Calculated properties

Ru deposition on an Ru(0001) substrate by thermal ALD with sequential exposures to Ru(MeNC(Me)NMe)2(CO)2 and HCHO (doses: 10 Pa for 2 s then 100 Pa for 10 s, with 5 s purges, Me-amd: N,N'-dimethylacetamidinate) was studied in a mean-field microkinetic model on optB88-vdW//rev-vdW-DF2 (worse than guessing on published processes) (remark: this model missed its lab check; the precursor already loosens a ligand as it lands; the model has no sink for the precursor's carbon, so any that stays limits growth; no growth of Ru, with solid C favoured; that may be false, as this functional puts deposition too far uphill), where its net Ru growth per cycle at 200 °C equals 0.030 atoms/nm².